PBEsol run on hydroxylated α-cristobalite SiO₂(101) (single silanols, 4.9 OH/nm²), band of the O-H stretch of OH bonded to Al and Hf (one mode per cell) at the reacting site after the step Hf-O-H* + AlMe3 → Hf-O-AlMe2* + CH4 (earlier: HfCl4 binds at O-H and loses Cl as HCl, then H2O replaces the grafted group's Cl with OH, releasing HCl (three times)), 1.6 nm² surface cell (remark: not checked against measurements; the product may have lower forms; rough, from few k-points) finished: infrared intensity per cell, sum of the two in-plane polarizations = 63 km/mol